formula; space group; case; method; result; measured
Ta4MoSe10; R3m, rhombohedral; -; r²SCAN+rVV10; energy of formation -0.89 eV/atom; -
tetragonal calcium titanate; -; -4.5% isotropic strain within the (001) plane; PBEsol; calculated smallest direct gap 2.249 eV; unstrained CaTiO3 (orthorhombic perovskite, Pnma): smallest direct gap = 3.5 eV (Gamma-Gamma, approximate)